Simulation summary

Calculations on CaPb$_{2}$UO$_{6}$ (P2$_{1}$/c) with HSE06 yield a high-frequency relative permittivity of 4.79, an optical index n of 2.19, a birefringence Δn of 0.109, an electronic zero-frequency reflectivity R(0) of 0.139 and a clamped-ion polarisability of 21.0 Å³ per formula unit.